Computed values

AuInO2 (space group R-3m); vdW-DF-cx; density 9.70 g/cm³; energy above competing phases 48 meV/atom
Na3AlBi2 (space group Ibam); r2SCAN+rVV10; density 4.91 g/cm³; energy above competing phases 13 meV/atom; cohesive energy 2.41 eV/atom
Lu3ZnC (space group Pm-3m); GGA-PBEsol; density 9.80 g/cm³; states at Fermi level 0.77 per eV per atom
Nb2SnSb3 (space group Fmm2); GGA-PBE; density 8.29 g/cm³; energy above competing phases 32 meV/atom; cohesive energy 4.41 eV/atom; states at Fermi level 0.64 per eV per atom
Ga2AlO2 (space group P-3m1); r2SCAN+rVV10; density 5.47 g/cm³; cohesive energy 5.04 eV/atom; states at Fermi level 0.128 per eV per atom
Na3H3TeSe2 (space group P3m1); r2SCAN+rVV10; density 3.25 g/cm³; energy above competing phases 40 meV/atom; cohesive energy 2.66 eV/atom
AgNbMoO6 (space group P-1); r²SCAN; density 5.28 g/cm³; energy above competing phases 30 meV/atom; cohesive energy 5.63 eV/atom
CsScTe2 (space group P63/mmc); r2SCAN+rVV10; density 5.09 g/cm³; energy above competing phases -36 meV/atom; cohesive energy 3.99 eV/atom
Li3Al (space group Fm-3m); r²SCAN; density 1.17 g/cm³; energy above competing phases 54 meV/atom; cohesive energy 2.15 eV/atom; states at Fermi level 0.39 per eV per atom
La3ScAl2H18 (space group P-3); r²SCAN; density 3.74 g/cm³
delafossite CuScO2 (space group R-3m); r2SCAN+rVV10; density 4.63 g/cm³; energy above competing phases 25 meV/atom; cohesive energy 6.13 eV/atom
LiCuTeI6 (space group R3); r2SCAN+rVV10; density 5.04 g/cm³; cohesive energy 2.30 eV/atom
ScHf2S4 (space group Cmmm); GGA-PBEsol; density 6.81 g/cm³; states at Fermi level 0.37 per eV per atom
Y4CdCl12 (space group C2/m); r2SCAN+rVV10; density 2.73 g/cm³; energy above competing phases 85 meV/atom; cohesive energy 4.48 eV/atom
(HBr)(HI)2 (space group Cmc21); r2SCAN+rVV10; density 3.59 g/cm³; cohesive energy 1.98 eV/atom
Ag4CuI4Br (space group I-4); r²SCAN; density 5.50 g/cm³; energy above competing phases 17 meV/atom; cohesive energy 2.48 eV/atom
Cs3Ca2I7 (space group I4/mmm); r2SCAN+rVV10; density 3.95 g/cm³; energy above competing phases 25 meV/atom; cohesive energy 3.24 eV/atom
In2Mo6Se7 (space group R3); r²SCAN; density 7.06 g/cm³; cohesive energy 4.26 eV/atom
Cs2NaAlCl6 (space group Fm-3m); r2SCAN+rVV10; density 3.32 g/cm³; energy above competing phases -10 meV/atom; cohesive energy 3.63 eV/atom
CuScCl4 (space group Pc); r2SCAN+D4; density 2.99 g/cm³; energy above competing phases 48 meV/atom
Ti2GaSb3 (space group P-4m2); r²SCAN; density 7.24 g/cm³; energy above competing phases 40 meV/atom; cohesive energy 3.72 eV/atom; states at Fermi level 0.42 per eV per atom
AgRhF4 (space group P2/m); r²SCAN; density 5.59 g/cm³; energy above competing phases 52 meV/atom; cohesive energy 3.54 eV/atom
BaHgO2 (space group P6322); r²SCAN; density 7.25 g/cm³; energy above competing phases 48 meV/atom; cohesive energy 3.78 eV/atom
SrLuOsH7 (space group P3m1); r²SCAN; density 6.89 g/cm³; energy above competing phases 4 meV/atom; cohesive energy 3.66 eV/atom